Computed values

Task: estimate the r2SCAN+rVV10 + transition-state theory with a kT/h prefactor result for a Si dangling bond (backed by three Si, a centre of the Pb family) near the interface of SiO2 layer on Si0.75Ge0.25(110) strained to match silicon in-plane (0.7 Å into the Si0.75Ge0.25 from interface 2, total charge 0, reaction: Si-H + H2O → Si-OH + H2) (remark: one path at one site in one model; the bonds that change differ from those named; the products have a lower arrangement; not checked against measurements).
Answer: base-10 logarithm of the reverse rate constant (s⁻¹) including zero-point energy at 125 °C 0.8 and base-10 logarithm of the reverse rate constant (s⁻¹) including zero-point energy at 400 °C 6.0

Task: estimate the HSE06 + transition-state theory with a kT/h prefactor result for a Si dangling bond (backed by three Si) near the interface of HfSiO4 on Si(001) (0.6 Å into the Si from interface 1, the upper (001) face of Si against HfSiO4, total charge +1, reaction: Si-H → bare Si + H in a nearby bond) (remark: one path at one site in one model; this method missed its lab check).
Answer: base-10 logarithm of the reverse rate constant (s⁻¹) including zero-point energy at 125 °C 1.9 and base-10 logarithm of the reverse rate constant (s⁻¹) including zero-point energy at 400 °C 6.7

Task: estimate the r2SCAN+rVV10 + transition-state theory with a kT/h prefactor result for a single O vacancy in the near-interface region of an amorphous SiO2/(-201)-oriented β-Ga2O3 structure (5.1 Å into the amorphous SiO2 from interface 1, total charge 0, reaction: Si-Si + a free H atom → Si• + H-Si, or a bridge of H) (remark: one path at one site in one model; not checked against measurements).
Answer: base-10 logarithm of the reverse rate constant (s⁻¹) including zero-point energy at 125 °C -0.8 and base-10 logarithm of the reverse rate constant (s⁻¹) including zero-point energy at 400 °C 5.1

Task: estimate the RPBE + transition-state theory with a kT/h prefactor result for a non-defective Si-O bond near the interface of a nitrided SiO2 layer on Si(001) (0.9 Å into the amorphous SiO2 from interface 1, total charge 0, reaction: among the atoms of Si-O + H2O, a step that breaks O-H and forms Si-O and O-H) (remark: one path at one site in one model; a more direct path may be much lower; a higher saddle may be missing; not checked against measurements).
Answer: base-10 logarithm of the reverse rate constant (s⁻¹) including zero-point energy at 125 °C 7.4 and base-10 logarithm of the reverse rate constant (s⁻¹) including zero-point energy at 400 °C 9.9

Q: What does r2SCAN+rVV10 + transition-state theory with a kT/h prefactor give for oxygen vacancy near the a-HfO2/a-SiO2 interface (model 2) (5.3 Å into the amorphous SiO2 from interface 1, total charge 0, reaction: Si-Si + a free H atom → Si• + H-Si, or a bridge of H) (remark: one path at one site in one model; not checked against measurements)?
A: The base-10 logarithm of the reverse rate constant (s⁻¹) including zero-point energy at 125 °C is -7.7 and the base-10 logarithm of the reverse rate constant (s⁻¹) including zero-point energy at 400 °C is 0.9.

Task: estimate the HISS + transition-state theory with a kT/h prefactor result for an unsaturated Si bond (backing atoms Ge, Ge, Si) in the vicinity of the boundary between HfO2/SiO2 and Si0.75Ge0.25(001) constrained to the Si in-plane lattice parameter (0.6 Å into the Si0.75Ge0.25 from interface 4, the lower (001) face of Si0.75Ge0.25 against SiO2, total charge -1, reaction: Si-H → bare Si + H in a nearby bond) (remark: one path at one site in one model; the bonds that change differ from those named; the same calculation in HSE06 missed its lab check).
Answer: base-10 logarithm of the reverse rate constant (s⁻¹) including zero-point energy at 125 °C 6.7 and base-10 logarithm of the reverse rate constant (s⁻¹) including zero-point energy at 400 °C 9.4